| Compound | Symmetry | Theory | Bulk modulus K [GPa] |
|---|---|---|---|
| AcLaTl2Se4 | P2/m, monoclinic | HSE06 hybrid DFT | 35 |
| ScCuS2 | P3m1, trigonal | MACE-MPA-0 (machine-learned potential) | 85 |
| Sn2PtS6 | C2/m, monoclinic | MACE-MPA-0+D3(BJ) (machine-learned potential) | 49 |
| Li2AgAsSeS3 | Cm | PET-MAD-S 1.6 (machine-learned potential) | 38 |
| Ta2MnFe | Fm-3m, cubic | GGA-PBEsol | 250 |
| Sr2RuH6 | Fm-3m | WC | 54 |
| BaSrPt2Te2 | Imm2 | GGA-PBEsol | 66 |
| Ag8Zn2Ga | C2/m, monoclinic | PET-OMat-S (machine-learned potential) | 84 |